According to r2SCAN+U, CuMg5Ni2O8 (P4/mmm, #123) has an elastic constant C11 of 312 GPa, an elastic constant C12 of 112 GPa, an elastic constant C13 of 130 GPa, an elastic constant C33 of 260 GPa, an elastic constant C44 of 125 GPa and an elastic constant C66 of 129 GPa.
According to r2SCAN+U, PdVF6 (P-1, #2) has an elastic constant C11 of 51.7 GPa, an elastic constant C12 of 2.2 GPa, an elastic constant C13 of 26.1 GPa, an elastic constant C22 of 54.4 GPa, an elastic constant C23 of 28.3 GPa and an elastic constant C33 of 73.3 GPa.
According to r2SCAN+rVV10, Mg2TeI2 (R-3m) has a distance to the convex hull of 16 meV per atom, a cohesive energy of 2.94 eV/atom, a density ρ of 4.61 g/cc and a formation energy with SOC of -1.114 eV/atom.
At the r2SCAN+rVV10 level, Cs5BiH2 (Cmcm) shows a calculated minimum direct band gap with spin-orbit coupling of 0.75 eV.
According to r2SCAN+rVV10, In3UPu2Te6 (C2/m) has an average partial charge on indium by Bader partitioning of 0.55 e, an average partial charge on uranium by Bader partitioning of 1.67 e, an average partial charge on plutonium by Bader partitioning of 1.54 e and an average partial charge on tellurium by Bader partitioning of -1.07 e.
According to DFT-r2SCAN, Sr2Au5Sn3 (Ibam, #72) has a Fermi-level DOS including spin-orbit effects of 0.38 per eV per atom.
At the r2SCAN+U level, CuCo3(PO4)4 (Pm, #6) shows a main component Vzz of the EFG tensor at Cu of -18.7 ×10²¹ V/m², an EFG asymmetry parameter η at the Cu site of 0.59, a Cu quadrupolar coupling magnitude of 99.6 MHz and a highest ν_NQR(Cu) of 52.6 MHz.
At the DFT-r2SCAN level, TbRhZn (Pnma, #62) (remark: 4f levels left out) shows a calculated energy gap of 0.00 eV.